Si(100)(2×1) with 0.5 ML OH and 0.5 ML H paired on each dimer, with OH confined to one side of the row, C atom (in a molecule with no bond to the surface; bonded to N and 2 C; C-N 1.36 Å, C-C 1.39 to 1.41 Å) of intact adsorbed benzotriazole, at a coverage of 0.85/nm² by HSE06 ΔSCF on r2SCAN+rVV10 geometries (remark: not checked against measurements; the surface is metastable, as it has a lower form) => core-level C 1s binding-energy shift (relative to C bonded to N and 2 C in gaseous benzotriazole, 1.36, 1.39 and 1.41 Å from its heavy neighbours) -0.55 eV
fluorinated monoclinic HfO2(001), with 7.6 bridging F per nm², C atom (in C4F5; bonded to 2 C and F) of reacted hexafluorobutadiene (split into C4F5 (on Hf and O) and F (on Hf)), coverage 0.95 per nm² by PBEsol ΔSCF on r2SCAN+rVV10 geometries (remark: not checked against measurements; one of several forms of this termination; the surface is metastable, as it has a lower form; other products may be lower) => shift in C 1s binding energy relative to the C with 2 C and F neighbours in gaseous C4F6 -0.91 eV
hydroxylated α-Al2O3(0001), with 15.3 bridging OH per nm², C atom (in C12H30HfN3; bonded to 2 H, N and C; one of 6 alike) of the adsorbed product of the step O-H* + Hf(NEt2)4 → O-Hf(NEt2)3* + HNEt2, coverage 0.73 per nm² by HSE06 ΔSCF on r2SCAN+rVV10 geometries (remark: not checked against measurements; the product may have lower forms) => core-level C 1s binding-energy shift (relative to C bonded to 2 H, N and C in gaseous Hf(NEt2)4, a mean over 8 such atoms) -1.53 eV
SiO2/4H-SiC(1-100) interface, C atom (bonded to 4 Si at 1.87 to 1.89 Å; 3.2 Å from the defect's centre; 3.7 Å into the 4H-SiC from the interface) at a C vacancy (charge 0; 5.6 Å into the 4H-SiC from the interface) in a stack by r2SCAN ΔSCF on HSE06 geometries (remark: atoms' shifts narrowly missed their lab check; one small model of the interface) => C 1s BE shift (reference: mean peak position inside defect-free 4H-SiC) -0.12 eV
bare Pd(111) slab, C atom (bonded to H and 2 C, and to Pd of the surface) of intact adsorbed acetylacetone (enol), at a coverage of 0.95/nm² by r2SCAN ΔSCF on r2SCAN+rVV10 geometries (remark: not checked against measurements) => core-level C 1s binding-energy shift (relative to C bonded to H and 2 C in gaseous Hacac, after adding the adsorbate-free surface's work function) -0.73 eV, initial-state part of the C 1s shift (relative to C bonded to H and 2 C in gaseous Hacac, after adding the adsorbate-free surface's work function) 2.30 eV, final-state (screening) part of the C 1s shift (relative to C bonded to H and 2 C in gaseous Hacac, after adding the adsorbate-free surface's work function) -3.03 eV
α-cristobalite SiO2(101) with 4.9 single silanols per nm², C atom (bonded to 3 H and In; one of 2 alike) of intact adsorbed InMe2Cl, coverage 0.61 per nm² by HSE06 ΔSCF on r2SCAN+rVV10 geometries (remark: not checked against measurements) => core-level C 1s binding-energy shift (relative to C bonded to 3 H and In in gaseous InMe2Cl) -0.73 eV
bare Cu(111) slab, C atom (bonded to O and 3 C; one of 4 alike) of intact adsorbed Hf(OtBu)4, at a coverage of 0.67/nm² by PBEsol ΔSCF on r2SCAN+rVV10 geometries (remark: not checked against measurements; a charge-transfer final state, so the main line may lie higher) => core-level C 1s binding-energy shift (relative to C bonded to O and 3 C in gaseous Hf(OtBu)4, after adding the adsorbate-free surface's work function) -0.21 eV
hydroxylated rutile SnO2(110) (OH_t 4.7 nm⁻², OH_br 4.7 nm⁻²), C atom (in C2H6In; bonded to 3 H and In; one of 2 alike) of the adsorbed product of the step O-H* + InMe3 → O-InMe2* + CH4, at a coverage of 0.78/nm² by PBEsol ΔSCF on r2SCAN+rVV10 geometries (remark: not checked against measurements; the product may have lower forms) => ΔE_B(C 1s) relative to gas-phase TMIn (C bound to 3 H and In) -0.66 eV
clean (110) surface of GaAs, C atom (bonded to 3 H and C; one of 2 alike) of intact adsorbed acetylacetone (enol), at a coverage of 0.74/nm² by r2SCAN ΔSCF on r2SCAN+rVV10 geometries (remark: not checked against measurements) => C 1s binding energy shift referenced to gas-phase 2,4-pentanedione (C bonded to 3 H and C), mean over 2 such atoms -0.60 eV, initial-state part of the C 1s shift (relative to C bonded to 3 H and C in gaseous Hacac, a mean over 2 such atoms) 1.07 eV, final-state (screening) part of the C 1s shift (relative to C bonded to 3 H and C in gaseous Hacac, a mean over 2 such atoms) -1.67 eV
O-covered Mo(110) (0.50 ML, threefold sites, 2×1), C atom (in C6H14N; bonded to H, N and 2 C; C-N 1.50 Å, C-C 1.53 Å) of the adsorbed product of the step SiH3(NiPr2) → SiH3* + NiPr2*, at a coverage of 0.89/nm² by PBEsol ΔSCF on r2SCAN+rVV10 geometries (remark: not checked against measurements; the product may have lower forms) => core-level C 1s binding-energy shift (relative to C bonded to H, N and 2 C in gaseous SiH3(NiPr2), after adding the adsorbate-free surface's work function) -1.14 eV
bare Co(0001) slab, C atom (in CH3; bonded to 3 H, and to 3 Co of the surface) of reacted ZnMe2 (split into CH3Zn (on Co) and CH3 (on Co)), at a coverage of 1.19/nm² by PBEsol ΔSCF on r2SCAN+rVV10 geometries (remark: not checked against measurements; other products may be lower) => ΔBE(C 1s) + Φ(adsorbate-free surface), relative to C coordinated to 3 H and one Zn in gaseous ZnMe2 -0.68 eV
bare Ta(110) slab, C atom (bonded to H, N and C, and to Ta of the surface; C-N 1.45 Å, C-C 1.50 Å, C-surface Ta 2.35 Å) of intact adsorbed pyridine, at a coverage of 0.81/nm² by RPBE ΔSCF on r2SCAN+rVV10 geometries (remark: not checked against measurements) => core-level C 1s binding-energy shift (relative to C bonded to H, N and C in gaseous pyridine, after adding the adsorbate-free surface's work function) -1.87 eV